First-principles data

AgPb3 [No. 194]
functional: MACE-MPA-0 (machine-learned potential)
average volume per atom: 28 Å3/atom

ordered Ga0.5Al0.5As [No. 123]
functional: DFT (LDA)
average volume per atom: 18 Å3/atom

Ba3Sn2O7 [No. 139]
functional: rigid-ion Morse (force field)
Debye temperature (elastic): 390.3 K

PbHgO2 [No. 51]
functional: PBE+D3(BJ)
enthalpy of formation: -0.6 eV per atom